First-principles data

W₅NiIr₆ (No. 71) by r2SCAN meta-GGA → unscreened plasma energy of the conduction electrons 3.98 eV, minimum Drude plasma frequency over polarization directions 3.05 eV, negative of the ratio of the real to the imaginary part of the permittivity at 633 nm 0.02, fraction of incident sunlight absorbed by an opaque specimen 35 %, fraction of daylight transmitted by a 10-nm-thick film 12 %, spectral width of the hyperbolic regime 0.00 eV
Hf2TaNi9 (P4/mmm) by r2SCAN meta-GGA → unscreened plasma energy of the conduction electrons 2.12 eV, minimum Drude plasma frequency over polarization directions 1.74 eV, lowest plasmon frequency 16.14 eV, fraction of incident sunlight absorbed by an opaque specimen 42 %, fraction of daylight transmitted by a 10-nm-thick film 10 %, spectral width of the hyperbolic regime 0.00 eV